Calculated properties

copper indium tin sulfide CuInSnS4 in Imma, no. 74, shells: Cu 3d S 3p
functional: PBE-1/2 on Cu 3d and S 3p
Eg^dir − Eg (PBE-1/2 on Cu 3d and S 3p): 0.07 eV